tetragonal CrMn$_5$RhIr$_5$Pd [I4mm] by r²SCAN → mean atomic volume 13.8 Å3/atom
orthorhombic HoErWB$_6$ (holmium erbium tungsten boride) [Pbam], (210) slab by r²SCAN+rVV10 → E$_{surf}$ 2.95 J m-2
tetragonal spinel iron chromite, (001) slab by RPBE → oxygen adsorption energy calculated with the RPBE functional -0.66 eV, E$_{ads}$ of CO (RPBE) -0.76 eV, ΔE(*O) − ΔE(*CO) (GGA-RPBE) 0.10 eV
cubic Li$_3$OF [Pm$\bar{3}$m] by r²SCAN → D$_{calc}$ 2.16 g/cc, signed distance to the hull of all other phases (positive above) 415 meV atom⁻¹, cohesive energy 3.73 eV per atom
monoclinic Ta$_{29}$AsN$_{50}$ [Cm], (11$\bar{1}$) slab by r²SCAN (remark: may be polar) → E$_{surf}$ 1.75 J m-2
tetragonal Co$_4$VN$_5$ (cobalt vanadium nitride) [I$\bar{4}$] by r²SCAN → formation energy per atom -0.17 eV per atom
triclinic CuInZr$_2$S$_6$ (copper indium zirconium sulfide) [P$\bar{1}$] by r²SCAN+rVV10 → computed direct band gap 0.90 eV
Na3CaPt6B2 [P6/mmm] by r²SCAN → elastic shear modulus 34 GPa, Young's modulus E 90 GPa
orthorhombic Ru-Bi compound RuBi$_2$ [Pnnm], (110) slab by r²SCAN+rVV10 → E$_{surf}$ 1.20 J m-2
tetragonal Ba$_2$LaV$_2$O$_7$ (barium lanthanum vanadium oxide) [I4/mmm] by r²SCAN → bulk modulus B 138 GPa
SnV2I6 [P-31m] by r²SCAN+rVV10 → mean atomic volume 34.8 Å3/atom
tetragonal Ti-Au-Sn compound Ti$_3$Au$_4$Sn$_4$ [I$\bar{4}$2m], neutral tin vacancy defect by r²SCAN → ΔM$_{tot}$ per vacancy 0.00 μB
orthorhombic Mn$_2$GaB$_2$ (manganese gallium boride) [Cmmm], (010) slab by r²SCAN → vacuum work function 4.71 eV
IrPd12Pt12Cu7 [Pm-3m] by r²SCAN → magnetization M 0.00 μB per atom
LiZr2Ag2Al [P4/mmm] by r²SCAN → D$_{calc}$ 6.63 g/cc, signed distance to the hull of all other phases (positive above) 57 meV atom⁻¹, cohesive energy 3.94 eV per atom, DOS at E$_F$ 0.81 per eV per atom
tetragonal FeCoB (iron cobalt boride) [P4/mbm], (211) slab by r²SCAN → E$_{surf}$ 2.57 J m-2